Calculated properties

Within DFT-PBEsol, Ta3W2Mo (P4/mmm) is found to have a bulk modulus B of 257 GPa.

orthorhombic AgCu3Nb6 (Amm2) was studied in PET-OMat-S (machine-learned potential), where its bulk modulus B equals 155 GPa.

orthorhombic monocalcium aluminate (CaAl2O4) (Cmcm) was studied in DFT-PBEsol, where its bulk modulus B equals 190 GPa.

tetragonal Ge13Sn (I-4m2) was studied in DFT-PBEsol, where its bulk modulus B equals 64 GPa.